First-principles data

With DFT-r2SCAN, we obtain for Co on Ga's site in InGaZnO4 [P2/m] (with its cations ordered, in its lowest form at each charge) (remark: the spin is unsure; the supercell may bias an open shell's anisotropy; not checked against measurements) a lowest principal value of the elastic dipole (positive if it expands the crystal) (charge +1, Fermi level at the valence band top) of -0.9 eV, a middle principal value of the elastic dipole (positive if it expands the crystal) (charge +1, Fermi level at the valence band top) of -0.8 eV and a highest principal value of the elastic dipole (positive if it expands the crystal) (charge +1, Fermi level at the valence band top) of 0.7 eV. Calculations on the gas-phase reaction Hf(SiCl3)(NMe2)3 → Hf(NMe2)3 + SiCl3 with CCSD(T)//PBE0-D3(BJ) (remark: not checked against measurements) yield a bond dissociation enthalpy at 298 K of 344.8 kJ/mol. Calculations on an O atom (neighbours Zn at 2.02 Å (which has 5 O), In at 2.12 Å (5 O), In at 2.19 Å (6 O), In at 2.23 Å (6 O); 2.54 Å from the defect) at an O vacancy (charge 0; the missing O was bonded to 4 In; nearest metals In at 1.7 Å, In at 2.3 Å, In at 2.6 Å, In at 2.7 Å and Ga at 3.4 Å) in amorphous oxide with a metal composition of In:Ga:Zn = 10:1:1 with r²SCAN with a full core hole (remark: such values missed their lab check; a learned potential made the glass; it may ionize in a larger cell) yield a shift of the onset of the O K-edge absorption (relative to the same atom without the defect) of -0.39 eV and a shift of the centroid of the O K-edge absorption (relative to the same atom without the defect) of -0.22 eV. With PBE0-D3(BJ)//ωB97X-D3(BJ), we obtain for the gas-phase dissociative ionization e⁻ + SbCl2(OEt) → SbCl2⁺ + OEt + 2 e⁻ (remark: not checked against measurements; a structure keeps a stray imaginary mode) a thermochemical threshold energy at 0 K of 11.25 eV. With ωB97M-V//ωB97X-D3(BJ), we obtain for the gas-phase dissociation EtOH⁺ → C2H5 + OH⁺ (parent molecule: ethanol) (remark: not checked against measurements) a dissociation energy at 0 K of 6.76 eV. Calculations on a Si-on-W antisite defect in W5Si3 [I4/mcm, tetragonal] (mult. 4, site sym. -42m) with r²SCAN + dilute-defect thermodynamics (remark: not checked against measurements) yield an effective (Arrhenius) formation energy at 300 °C (stoichiometric crystal) of 1.73 eV, an effective (Arrhenius) formation energy at 300 °C (0.2 at.% excess Si) of 0.40 eV and an effective (Arrhenius) formation energy at 300 °C (0.2 at.% excess W) of 2.23 eV. With r²SCAN+rVV10, we obtain for isolated Sn adatom on an unsupported GaS monolayer (remark: not checked against measurements) a binding energy of the free neutral atom to the sheet (positive if bound) of 0.82 eV. With PBE0-D3(BJ)//ωB97X-D3(BJ), we obtain for gaseous Ge2H4 (name: digermene) (remark: not checked against measurements) an adiabatic ionization energy of 7.76 eV, a vertical electron affinity of 0.63 eV, an adiabatic electron affinity of 1.59 eV and an anion vertical detachment energy of 1.92 eV.